DFT results

r²SCAN gives Y4As3S in I4/mmm a mean Bader effective charge Q_B of Y of 1.81 e, a mean Bader effective charge Q_B of As of -1.90 e and a mean Bader effective charge Q_B of S of -1.56 e.
r2SCAN+rVV10 predicts that Rb2NaTlBr6 in P21/c has a mean Bader effective charge Q_B of Rb of 0.86 e, a mean Bader effective charge Q_B of Na of 0.87 e, a mean Bader effective charge Q_B of Tl of 1.18 e and a mean Bader effective charge Q_B of Br of -0.63 e.
r²SCAN predicts that Rb2CaSnO4 in I-4 has a mean Bader effective charge Q_B of Rb of 0.84 e, a mean Bader effective charge Q_B of Ca of 1.56 e, a mean Bader effective charge Q_B of Sn of 2.31 e and a mean Bader effective charge Q_B of O of -1.39 e.
r²SCAN gives Hf₅Sc₃N₈ in R3̄m a mean Bader effective charge Q_B of Sc of 1.76 e, a mean Bader effective charge Q_B of Hf of 2.11 e and a mean Bader effective charge Q_B of N of -1.98 e.
r²SCAN gives SrCa2Ag2Sn2 in R-3m a mean Bader effective charge Q_B of Sr of 1.43 e, a mean Bader effective charge Q_B of Ca of 1.31 e, a mean Bader effective charge Q_B of Ag of -0.70 e and a mean Bader effective charge Q_B of Sn of -1.33 e.
r²SCAN predicts that CrGa₂InSe₆ in C2/c has a mean Bader effective charge Q_B of In of 1.27 e, a mean Bader effective charge Q_B of Ga of 1.11 e, a mean Bader effective charge Q_B of Cr of 1.29 e and a mean Bader effective charge Q_B of Se of -0.80 e.
r²SCAN gives Zr4Ru3Cu in Pmmm a mean Bader effective charge Q_B of Zr of 1.49 e, a mean Bader effective charge Q_B of Ru of -1.64 e and a mean Bader effective charge Q_B of Cu of -1.04 e.
r²SCAN predicts that Zn₂GeSe₄ in I4̄2m has a mean Bader effective charge Q_B of Zn of 0.82 e, a mean Bader effective charge Q_B of Ge of 1.04 e and a mean Bader effective charge Q_B of Se of -0.67 e.
r²SCAN predicts that RuLa₄ in I4₁/amd has a mean Bader effective charge Q_B of La of 0.50 e and a mean Bader effective charge Q_B of Ru of -1.99 e.
r²SCAN gives Y6MnGa2 in P-62m a mean Bader effective charge Q_B of Y of 1.21 e, a mean Bader effective charge Q_B of Mn of -2.72 e and a mean Bader effective charge Q_B of Ga of -2.26 e.
r²SCAN gives IrBaSi in Cmce a mean Bader effective charge Q_B of Ba of 1.33 e, a mean Bader effective charge Q_B of Ir of -2.21 e and a mean Bader effective charge Q_B of Si of 0.89 e.
r²SCAN predicts that AlAg₂La₃ in P3̄m1 has a mean Bader effective charge Q_B of La of 1.24 e, a mean Bader effective charge Q_B of Ag of -1.21 e and a mean Bader effective charge Q_B of Al of -1.30 e.
r2SCAN+rVV10 gives V₂AgS₄ in P3m1 a mean Bader effective charge Q_B of Ag of 0.39 e, a mean Bader effective charge Q_B of V of 1.47 e and a mean Bader effective charge Q_B of S of -0.83 e.
r2SCAN+rVV10 gives AuBa₈Sb₅ in I4̄ a mean Bader effective charge Q_B of Ba of 1.26 e, a mean Bader effective charge Q_B of Au of -0.98 e and a mean Bader effective charge Q_B of Sb of -1.83 e.
r²SCAN gives Sn₃Cu₂Y₂ in Cmcm a mean Bader effective charge Q_B of Y of 1.59 e, a mean Bader effective charge Q_B of Cu of -0.35 e and a mean Bader effective charge Q_B of Sn of -0.82 e.
r2SCAN+rVV10 predicts that C₁₈H₁₂CoN₂S₂ in P2₁/c has a mean Bader effective charge Q_B of N of -1.33 e, a mean Bader effective charge Q_B of H of 0.06 e, a mean Bader effective charge Q_B of Co of 1.10 e, a mean Bader effective charge Q_B of C of 0.08 e and a mean Bader effective charge Q_B of S of -0.34 e.
r²SCAN predicts that V3Zn3N in Fd-3m has a mean Bader effective charge Q_B of V of 1.01 e, a mean Bader effective charge Q_B of Zn of -0.42 e and a mean Bader effective charge Q_B of N of -1.79 e.
r2SCAN+rVV10 gives CaAgNaCl₄ in Imma a mean Bader effective charge Q_B of Na of 0.88 e, a mean Bader effective charge Q_B of Ag of 0.61 e, a mean Bader effective charge Q_B of Ca of 1.59 e and a mean Bader effective charge Q_B of Cl of -0.77 e.
r2SCAN+rVV10 gives Cr₃PdTe₈ in R3̄m a mean Bader effective charge Q_B of Pd of -0.13 e, a mean Bader effective charge Q_B of Cr of 0.94 e and a mean Bader effective charge Q_B of Te of -0.34 e.
r²SCAN gives Sc₅Sb₄S in I4/mmm a mean Bader effective charge Q_B of Sc of 1.59 e, a mean Bader effective charge Q_B of Sb of -1.60 e and a mean Bader effective charge Q_B of S of -1.55 e.
r²SCAN predicts that ZnPtRhNi in F4̄3m has a mean Bader effective charge Q_B of Ni of 0.38 e, a mean Bader effective charge Q_B of Rh of -0.23 e, a mean Bader effective charge Q_B of Pt of -0.72 e and a mean Bader effective charge Q_B of Zn of 0.57 e.
r²SCAN predicts that InCu₂Ca in Pmma has a mean Bader effective charge Q_B of Ca of 1.35 e, a mean Bader effective charge Q_B of Cu of -0.38 e and a mean Bader effective charge Q_B of In of -0.58 e.
r²SCAN gives HfRu3B in Pm-3m a mean Bader effective charge Q_B of Hf of 1.79 e, a mean Bader effective charge Q_B of Ru of -0.51 e and a mean Bader effective charge Q_B of B of -0.26 e.
r²SCAN predicts that PtB in P-3m1 has a mean Bader effective charge Q_B of Pt of -0.53 e and a mean Bader effective charge Q_B of B of 0.53 e.
r²SCAN predicts that ordered Hf₀.₅Zr₀.₅As in P6₃mc has a mean Bader effective charge Q_B of Hf of 1.71 e, a mean Bader effective charge Q_B of Zr of 1.63 e and a mean Bader effective charge Q_B of As of -1.67 e.
r²SCAN predicts that Zn₇Cu₃ in C2/m has a mean Bader effective charge Q_B of Cu of -0.18 e and a mean Bader effective charge Q_B of Zn of 0.08 e.
r2SCAN+rVV10 predicts that AlZnSr₃ in Cmcm has a mean Bader effective charge Q_B of Sr of 1.10 e, a mean Bader effective charge Q_B of Zn of -1.43 e and a mean Bader effective charge Q_B of Al of -1.88 e.
r2SCAN+U+rVV10 predicts that Na2HgMnI6 in R3 has a mean Bader effective charge Q_B of Na of 0.86 e, a mean Bader effective charge Q_B of Hg of 0.54 e, a mean Bader effective charge Q_B of Mn of 1.22 e and a mean Bader effective charge Q_B of I of -0.58 e.
r²SCAN predicts that Ga₈AgPd₂ in C2/m has a mean Bader effective charge Q_B of Pd of -0.67 e, a mean Bader effective charge Q_B of Ag of -0.14 e and a mean Bader effective charge Q_B of Ga of 0.19 e.
r²SCAN gives Zr4NiN2 in Cmcm a mean Bader effective charge Q_B of Zr of 1.49 e, a mean Bader effective charge Q_B of Ni of -2.05 e and a mean Bader effective charge Q_B of N of -1.96 e.
r²SCAN gives Ti2Mo in C2/m a mean Bader effective charge Q_B of Ti of 0.83 e and a mean Bader effective charge Q_B of Mo of -1.65 e.
r²SCAN predicts that ScSrBS₄ in P2₁/m has a mean Bader effective charge Q_B of Sr of 1.57 e, a mean Bader effective charge Q_B of Sc of 1.88 e, a mean Bader effective charge Q_B of B of 1.65 e and a mean Bader effective charge Q_B of S of -1.28 e.